crystal, space group, case, theory, calculated band-gap energy [eV]
trigonal Si3As4, "P31c, No. 159", (0001) in-plane biaxial strain of -3.6%, WC, 0.16